{"formula": "gas-phase dissociative ionization e⁻ + GeMe3(OMe) → GeMe3⁺ + OCH3 + 2 e⁻", "xc": "PBE0-D3(BJ)//ωB97X-D3(BJ)", "remark": "not checked against measurements", "thermochemical threshold energy at 0 K [eV]": 10.06}
{"formula": "dissociation step CH3C(ad) → CH3(ad) + C(ad) on RhSi(011) with silicon termination (MnP-type unit cell with b < a < c)", "xc": "harmonic transition-state theory on optB88-vdW//rev-vdW-DF2", "remark": "the same calculation in rev-vdW-DF2 missed its lab check on barriers", "log10 of the forward rate constant in s⁻¹ (200 °C)": -5.7, "log10 of the forward rate constant in s⁻¹ (300 °C)": -2.4, "log10 of the forward rate constant in s⁻¹ (400 °C)": 0.0, "log10 of the backward rate constant in s⁻¹ (300 °C, per site at unit coverages)": -2.3}
{"formula": "B2 CdCa", "xc": "RPBE + Boltzmann transport with electron-phonon scattering", "remark": "the same calculation in r2SCAN missed its lab check on Hall coefficients for a constant mean free path", "ordinary weak-field Hall coefficient at 295 K (negative if electron-like) [×10⁻¹⁰ m³/C]": 0.288, "phonon-limited Hall mobility at 295 K [cm²/(V s)]": 2.8}
{"formula": "non-crystalline In–Ga–Zn oxide with [In]:[Ga]:[Zn] = 3:1:1", "case": "O atom (bonded to 2 In, 1 Ga and 1 Zn at 1.87 to 2.27 Å), defect-free quenched configuration #3", "xc": "r2SCAN with semicore states", "remark": "such values missed their lab check; a learned potential made the glass", "quadrupole coupling C_Q of ¹⁷O [MHz]": -1.68}
{"formula": "amorphous In-Ga oxide (In:Ga = 3:1)", "case": "O vacancy (charge +1; the missing O was bonded to 1 In and 2 Ga; nearest metals Ga at 1.7 Å, In at 2.1 Å, Ga at 2.4 Å, Ga at 2.7 Å and Ga at 3.5 Å)", "xc": "HSE06 on r2SCAN geometries", "remark": "not checked against measurements; a learned potential made the glass; this form is never the stable one in HSE06", "standard deviation of the whole ESR pattern from In, Ga and H hyperfine splittings [mT]": 146.8, "standard deviation of the whole ESR pattern from In, Ga and H hyperfine splittings (without the nucleus that adds most) [mT]": 50.1, "participation ratio of the spin (as a share of a cell of about 180 atoms)": 0.042}
{"formula": "amorphous HfO2 on amorphous In3GaZn2O8", "case": "Zn atom (bonded to 4 O at 2.04 to 2.13 Å; 1.9 Å from the defect's centre; 1.6 Å into the amorphous In3GaZn2O8 from the interface) at an O vacancy (charge 0; 1.6 Å into the amorphous In3GaZn2O8 from the interface) in a stack", "xc": "PBEsol ΔSCF on HSE06 geometries", "remark": "atoms' shifts narrowly missed their lab check; one small model of the interface", "core-level Zn 2p binding-energy shift (relative to the mean line inside the amorphous In3GaZn2O8 without the defect) [eV]": 0.07, "initial-state part of the Zn 2p shift (relative to the mean line inside the amorphous In3GaZn2O8 without the defect) [eV]": 0.72, "final-state (screening) part of the Zn 2p shift (relative to the mean line inside the amorphous In3GaZn2O8 without the defect) [eV]": -0.65}
{"formula": "gaseous Ta(OMe)4", "case": "name: tetramethoxotantalum", "xc": "ωB97M-V//ωB97X-D3(BJ)", "Ta 5d share of the extra electron's orbital in the relaxed anion [%]": 62, "Ta 6s share of the extra electron's orbital in the relaxed anion [%]": 34, "root-mean-square radius of the extra electron's orbital in the relaxed anion [Å]": 1.8}
{"formula": "gaseous CaS", "case": "name: calcium monosulfide", "xc": "ωB97M-V//ωB97X-D3(BJ)", "Ca 4s share of the extra electron's orbital in the relaxed anion [%]": 64, "S 3p share of the extra electron's orbital in the relaxed anion [%]": 12, "share of the extra electron's orbital in the relaxed anion that lies outside the free atoms' occupied shells [%]": 23, "root-mean-square radius of the extra electron's orbital in the relaxed anion [Å]": 2.9}
{"formula": "zinc-blende AlP", "sg": "F-43m", "case": "Ti on Al's site, charge +1, no free-carrier scattering, 1e20 defects/cm³, 300 K, relaxation-time approximation", "xc": "r2SCAN + T-matrix and Boltzmann transport", "remark": "this method missed its lab check on dopants that give free carriers; the defect's scattering is probably a little low", "phonon frequency (below which 50% of the heat is carried) [THz]": 2.4, "phonon mean free path (below which 50% of the heat is carried) [nm]": 240}
{"formula": "a shorted capacitor of wurtzite GaN (0001) between Ta(110) electrodes", "case": "8 cation planes thick, bcc Ta strained to fit the film, single domain", "xc": "r2SCAN+rVV10", "remark": "this method missed its lab check; an interface reacted; carriers spilled into the film in r2SCAN+rVV10, so barriers and fields reflect a pinned band edge, not the interface; includes any change in the interface's bonding", "change in the electron barrier on polarization switching (pointing away from the electrode minus toward it) [eV]": -1.45, "change in the electron barrier on polarization switching (pointing away from the electrode minus toward it, scaled to a thick film) [eV]": -1.37, "effective screening length [Å]": -0.045}
{"formula": "bare W(100)", "case": "one impact of a neutral 15 eV He atom, incident along the normal, on a line that passes 1.63 Å from W at the top and 1.06 Å from W 1.5 Å below the top, slab at 0 K, depths below the host's highest atom, negative above it", "xc": "r2SCAN molecular dynamics", "remark": "one trajectory, not a mean", "distance from the projectile to its nearest atom (at 0.5 fs) [Å]": 3.52, "distance from the projectile to its nearest atom (at 2.9 fs) [Å]": 2.96, "distance from the projectile to its nearest atom (at 5.3 fs) [Å]": 2.45, "distance from the projectile to its nearest atom (at 7.8 fs) [Å]": 2.01, "distance from the projectile to its nearest atom (at 10.4 fs) [Å]": 1.71, "distance from the projectile to its nearest atom (at 13.2 fs) [Å]": 1.67}
{"formula": "an adatom of S on free-standing monolayer WS2 (2H) under 4% biaxial tension", "xc": "HSE", "remark": "not checked against measurements", "binding energy of the free neutral atom to the sheet (positive if bound) [eV]": 1.59}
{"formula": "pair of neutral Mn and Fe atoms in vacuum", "case": "lowest-energy electronic solution found, head-on encounter, energy as E_CM", "xc": "scalar-relativistic Hartree-Fock", "remark": "not checked against measurements", "distance of closest approach (at 3000 eV) [Å]": 0.3551}
{"formula": "non-crystalline In–Ga–Zn oxide with [In]:[Ga]:[Zn] = 2:2:1", "case": "O atom (bonded to 3 In at 2.07 to 2.10 Å), defect-free quenched configuration #4", "xc": "HSE06 on r2SCAN geometries", "remark": "such values missed their lab check; a learned potential made the glass", "quadrupole coupling C_Q of ¹⁷O [MHz]": 3.63}
{"formula": "α-cristobalite SiO2(101) with 4.9 single silanols per nm²", "case": "reaction O-AlMe(OiPr)* → O-AlMe(OH)* + MeCH=CH2 (alkene elimination; following O-H* + AlMe2(OiPr) → O-AlMe(OiPr)* + CH4; the grafted Al is bonded to one O and one OH of the surface), 1.63 nm² cell", "xc": "transition-state theory on HSE06-D3(BJ)//r2SCAN+rVV10", "remark": "not checked against measurements", "log10 of the rate constant of crossing the barrier in s⁻¹ (100 °C)": -14.6, "log10 of the rate constant of crossing the barrier in s⁻¹ (200 °C)": -8.7, "log10 of the rate constant of crossing the barrier in s⁻¹ (300 °C)": -4.9, "log10 of the rate constant of crossing the barrier in s⁻¹ (400 °C)": -2.2}
{"formula": "pair of neutral Cl and Se atoms in vacuum", "case": "lowest-energy electronic solution found, head-on encounter, energy as E_CM", "xc": "scalar-relativistic MP2", "remark": "not checked against measurements", "distance of closest approach (at 1000 eV) [Å]": 0.522}
{"formula": "gas-phase RhHCl2 fragmenting into RhHCl and atomic chlorine", "xc": "CCSD(T)//ωB97X-D3(BJ)", "remark": "not checked against measurements; a ground state's spin is unsure", "bond dissociation energy at 0 K [eV]": 2.96}
{"formula": "scandium trialuminide (Al3Sc)", "sg": "Pm-3m", "case": "site-exchange disorder, degree of long-range order η = 0.00, 1 for perfect order, 0 for a random alloy", "xc": "LDA on PBEsol geometries", "remark": "the lattice partly rebuilt itself on relaxing; a cell changed shape, which a film might not allow", "density of states at the Fermi level [states/(eV atom)]": 0.57, "energy above the perfect crystal [eV/atom]": 0.272}
{"formula": "(Zn, F) co-doped rutile TiO2 with 1 Zn replacing Ti and 2 F replacing O in 8 formula units", "case": "lowest-energy configuration found, zero stress, space group C2/m, axes of the ideal rutile cell with a ≤ b", "xc": "DFT-LDA", "remark": "not checked against measurements", "lattice constant a [Å]": 4.574, "lattice constant b [Å]": 4.574, "lattice constant c [Å]": 2.935, "volume per formula unit [Å³]": 30.69, "largest deviation of a cell angle from 90° [degrees]": 1.4}
{"formula": "HfF4 in its bulk form", "sg": "C2/c", "case": "etch reaction HfF4(s) + Hhfac(g) → HfF3(hfac)(g) + HF(g)", "xc": "RPBE//r2SCAN+rVV10", "remark": "only r2SCAN+rVV10 has a lab check's verdict", "overall reaction energy per atom removed [eV]": 0.69}
{"formula": "gallium mononitride (GaN)", "sg": "P63mc", "case": "wurtzite phase, under pure shear stress on the (11-22) plane in the [-1-123] direction", "xc": "r²SCAN", "shortest Ga-N distance (among the unstrained crystal's neighbours, at the highest stress) [Å]": 1.91, "longest Ga-N distance (among the unstrained crystal's neighbours, at the highest stress) [Å]": 2.04}
{"formula": "gas-phase dissociation CF3CH=CHF⁻ → CF3CHCH + F⁻", "case": "parent molecule: (E)-1,3,3,3-tetrafluoropropene", "xc": "ωB97M-V//ωB97X-D3(BJ)", "remark": "not checked against measurements; the ion is at best metastable", "dissociation energy at 0 K [eV]": 1.69}
{"formula": "pair of neutral B and Br atoms in vacuum", "case": "for the lowest state found, signed by the polarity of the bromine end", "xc": "scalar-relativistic r2SCAN", "dipole moment (0.125 Å apart) [D]": 0.82, "dipole moment (0.15 Å apart) [D]": 0.62, "dipole moment (0.2 Å apart) [D]": 0.30, "dipole moment (0.25 Å apart) [D]": -1.30, "dipole moment (0.3 Å apart) [D]": -0.81, "dipole moment (0.35 Å apart) [D]": -1.37}
{"formula": "metathesis reaction IrCl(CO)3 + AlH3 → IrH(CO)3 + AlH2Cl in the gas phase", "xc": "r2SCAN-D4//ωB97X-D3(BJ)", "remark": "not checked against measurements", "reaction enthalpy at 298 K [kJ/mol]": -98.3}
{"formula": "reaction Ir(C2H4)2Cp(g) + 49/2 O3(g) → Ir(s) + 9 CO2(g) + 49/2 O2(g) + 13/2 H2O(g)", "xc": "CCSD(T) with measured sublimation enthalpies", "reaction enthalpy at 298 K [eV]": -91.90}
{"formula": "pristine (10-10) facet of hexagonal wurtzite ZnO", "case": "etch step COF2(g) → COF (on 1 O and 1 Zn) + F (on 2 Zn) (COF2 breaking its C-F bond), cell area 1.34 nm²", "xc": "r2SCAN+rVV10", "remark": "not checked against measurements", "reaction energy (from the separated reactants to the product) [eV]": -2.39}
{"formula": "V_O with added F near the a-Al2O3/a-In3GaZn2O8 interface", "case": "within non-crystalline Al2O3, 0.4 Å from interface no. 2", "xc": "HSE", "remark": "one site in one model", "net spin moment (charge state +1) [μB]": 0.00, "length of the F atom's shortest bond, to Al (charge state +1) [Å]": 1.703, "intrinsic atomic orbital (IAO) charge of the F atom (charge state +1) [e]": -0.51}
{"formula": "gaseous InHBr⁺", "case": "singlet, cation of: bromohydridoindium", "xc": "ωB97X-D3(BJ)", "In-H distance [Å]": 1.652, "In-Br distance [Å]": 2.324, "Br-In-H angle [degrees]": 180}
{"formula": "aluminium arsenide (AlAs)", "case": "Cl_As, charge state +2", "xc": "r²SCAN", "displacement of Cl from the lattice site [Å]": 0.03}
{"formula": "an isolated pair of neutral Br and Nb atoms", "case": "lowest electronic state found, head-on collision, by centre-of-mass energy", "xc": "scalar-relativistic Hartree-Fock", "remark": "not checked against measurements", "distance of closest approach (at 1 eV) [Å]": 1.958, "distance of closest approach (at 3 eV) [Å]": 1.872, "distance of closest approach (at 10 eV) [Å]": 1.690, "distance of closest approach (at 30 eV) [Å]": 1.452, "distance of closest approach (at 100 eV) [Å]": 1.156, "distance of closest approach (at 300 eV) [Å]": 0.886}
{"formula": "amorphous ternary oxide containing indium and gallium in a mole ratio of 1 to 5", "case": "In atom (bonded to 5 O; 3.53 Å from the defect) at an O vacancy (charge +2; the missing O was bonded to 4 Ga; nearest metals Ga at 2.2 Å, Ga at 2.2 Å, Ga at 2.5 Å, Ga at 2.7 Å and Ga at 3.5 Å)", "xc": "r²SCAN", "remark": "such values missed their lab check, which had only other elements; a learned potential made the glass", "quadrupole coupling C_Q of ¹¹⁵In [MHz]": 283, "field-gradient asymmetry η": 0.41}
{"formula": "(110)-oriented silicon with hydrogen surface termination outside the reaction site", "case": "band of the rock of CH3 bonded to Si (mixed with the wag of SiH2 bonded to C and Si; the higher in wavenumber of 2 such; 2 modes per cell) at the reacting site before the step SiH2CH3* → SiH* + CH4(g) (at two bonded surface atoms (Si-SiH2CH3 and Si-H)), 1.3 nm² surface cell", "xc": "rev-vdW-DF2", "harmonic wavenumber (intensity-weighted mean) [cm-1]": 847}